{"formula": "film of crystalline Hf3Al on ZrO2, with 4.5 interfacial O atoms per nm²", "xc": "DFT (r2SCAN)", "remark": "a learned potential made the glass", "Φm of the separated electrode [eV]": 3.750, "work per unit area to separate the interface without relaxation [J/m^2]": 3.896}
{"formula": "Cmcm AgCuS(010) on Fm-3m NaCl(100)", "xc": "r2SCAN+rVV10 with HSE06 band edges", "valence band offset of AgCuS with respect to NaCl [eV]": 1.87, "conduction band offset of AgCuS with respect to NaCl [eV]": -3.69}
{"formula": "tetragonal ZrSiSe(001)/orthorhombic Bi2S3(100) interface", "xc": "r2SCAN+rVV10", "remark": "this method failed a lab check: work of separation", "ideal work of separation [J/m^2]": 0.30}
{"formula": "cubic ScPt3(111)/cubic HfO2(111) interface", "xc": "r2SCAN+rVV10", "remark": "this method failed a lab check: work of separation", "ideal work of separation [J/m^2]": 1.35}